Simulation summary

single copper atom supported on bare α-Al2O3(0001), unreacted on the surface / HSE06+D3(BJ)//r²SCAN+rVV10 (remark: the same calculation in r2SCAN+rVV10 missed its lab check) / adatom binding energy Eb, free-atom reference (positive = bound) 1.07 eV
a single Cu adatom on Si(100)-(2×1), with one F on each dimer atom, including any reaction with the surface / r²SCAN+rVV10 (remark: this method missed its lab check; an atom lies within the surface; it reacts with the surface, and a lower structure may well be missing) / adatom binding energy Eb, free-atom reference (positive = bound) 2.39 eV
Ti_1 on clean InP(110), including reactive configurations with the surface / r²SCAN+rVV10 (remark: this method missed its lab check; it reacts with the surface, and a lower structure may well be missing) / adatom binding energy Eb, free-atom reference (positive = bound) 4.32 eV
a single Al adatom on a free monolayer of MoS2, with one top S in 16 missing, unreacted with the surface / DFT-PBEsol (remark: the same calculation in r2SCAN+rVV10 missed its lab check) / adatom binding energy Eb, free-atom reference (positive = bound) 2.96 eV
adsorbed Au monomer on clean W2N(001) in the tetragonal β-Mo2N-type phase, unreacted on the surface / RPBE (remark: the same calculation in r2SCAN+rVV10 missed its lab check; the surface is metastable, as it has a lower form) / adatom binding energy Eb, free-atom reference (positive = bound) 3.11 eV
single Rh adatom on chlorinated monoclinic HfO2(-111), with 2.3 terminal Cl and 6.9 bridging Cl per nm², including reactive configurations with the surface / HSE06+D3(BJ)//r²SCAN+rVV10 (remark: the same calculation in r2SCAN+rVV10 missed its lab check; may include a change of the surface itself; it reacts with the surface, and a lower structure may well be missing) / adatom binding energy Eb, free-atom reference (positive = bound) 3.06 eV
one Mg adatom on bare c-TaN(100) (distorted), unreacted on the surface / r²SCAN+rVV10 (remark: this method missed its lab check; the slab's magnetism may be an artefact; a soft, vacancy-free slab, unlike the real crystal) / adatom binding energy Eb, free-atom reference (positive = bound) 1.33 eV
a single Ir adatom on β-Si3N4(10-10) with 4.5 NH2 and 4.5 NH per nm², unreacted with the surface / HSE06+D3(BJ)//r²SCAN+rVV10 (remark: the same calculation in r2SCAN+rVV10 missed its lab check; an atom lies within the surface; rests on an intact structure that is metastable against reacting with the surface) / adatom binding energy Eb, free-atom reference (positive = bound) 2.50 eV